Simulation summary

PdCuTe2Se2 (P2/m), 1 + 1 superlattice by r²SCAN → atomic volume 21.9 Å³ per atom